DFT results

r2SCAN meta-GGA run on B19 MgCd, r2SCAN-relaxed structure, b < a < c finished: product of bulk resistivity and electron mean free path for current along a, with constant mean free path = 13.0 ×10⁻¹⁶ Ω m², (ρ₀λ)_b, constant mean free path = 11.1 ×10⁻¹⁶ Ω m², ρλ along the c axis at constant λ = 15.2 ×10⁻¹⁶ Ω m², product of bulk resistivity and electron mean free path ρ0λ (constant λ, conductivity averaged over directions) = 12.9 ×10⁻¹⁶ Ω m²